Computed values

Formula & Symmetry & Method & Conduction-band effective mass [m_0] \\
\hline
YSc$_{2}$AlN$_{4}$ & Cmmm & v2-sregTM & 0.28 \\